wurtzite ZnO, stress-free | r2SCAN+rVV10 | volume per cation site: 23.41 Å³ | c/a ratio: 1.611 | mean internal parameter u: 0.3795
aqueous [RuF2(OH)(H2O)3], octahedral, doublet | ωB97M-V/SMD//B3LYP-D4 with no outer waters | Wiberg bond order from Ru to F: 0.42 | Wiberg bond order from Ru to hydroxide: 0.70 | lowest Wiberg bond order from Ru to water: 0.25 | highest Wiberg bond order from Ru to water: 0.30
gaseous Mo(PF3)4 | PBE0-D3(BJ) | shortest Mo-P distance (centre to ligand): 2.216 Å | longest Mo-P distance (centre to ligand): 2.345 Å | intrinsic atomic orbital charge on the central Mo: -0.43 e | Bader charge on the central Mo: 0.60 e
thermal ALD of CuAl2 on Al-terminated θ-CuAl2(001) from Cu(acac)2, then Al(CH3)2Cl, then H2, doses: 10 Pa for 2 s then 100 Pa for 10 s then 100 Pa for 10 s, with 5 s purges, acac: acetylacetonate | a mean-field microkinetic model on r2SCAN+rVV10//rev-vdW-DF2 (worse than guessing on published processes) (remark: this model missed its lab check; the precursor already loosens a ligand as it lands; the model has no sink for the precursor's carbon, so any that stays limits growth; saturation is unsure, as dense layers rebuild the surface; no growth of CuAl2, with solid Al2O3 favoured; that may be false, as this functional puts deposition too far uphill) | net Al growth per cycle (200 °C): 0.00 atoms/nm² | net Cu growth per cycle (200 °C): 0.00 atoms/nm²